r²SCAN ΔSCF on r²SCAN+rVV10 geometries predicts that a B atom (bonded to 3 H, and to O of the surface) of intact adsorbed BH3 on bare (0001) surface of α-Al2O3 (coverage 0.73 per nm²) (remark: its lab check passed, but had no case like this) has a B 1s core-level binding energy (CLBE, from the surface's pre-adsorption vacuum level, aligned to one measured peak) of 194.75 eV. HSE06 ΔSCF on r²SCAN+rVV10 geometries predicts that a B atom (in a molecule with no bond to the surface; bonded to 3 O) of intact adsorbed B(OMe)3 on silanol-terminated SiO2 (α-cristobalite, (101) face) with 4.9 single ≡Si–OH sites per nm² (coverage 0.61 per nm²) (remark: its lab check passed, but had no case like this) has a B 1s core-level binding energy (CLBE, from the surface's pre-adsorption vacuum level, aligned to one measured peak) of 198.56 eV. r²SCAN ΔSCF on r²SCAN+rVV10 geometries gives a B atom (bonded to 4 H, and to 3 Ru of the surface) of intact adsorbed BH3 on Ru(0001) with 1 ML of H in fcc sites (coverage 0.99 per nm²) (remark: its lab check passed, but had no case like this; a bond of the surface opens) a BE(B 1s) relative to the Fermi edge with single-line experimental calibration of 189.11 eV.